The reaction O-H* + WF6 → O-WF5* + HF (first ligand exchange) on α-cristobalite SiO2(101) with 2.4 OSiMe3 and 2.4 OH per nm² (1.63 nm² cell) was studied in r²SCAN+rVV10, where its ε_HOMO of the starting slab relative to the vacuum level equals -6.86 eV, its vacuum-aligned lowest empty level of the slab before the surface reaction equals -0.95 eV and its change in the slab's outward dipole per supercell on going from the initial surface to the saddle point equals -0.30 e Å.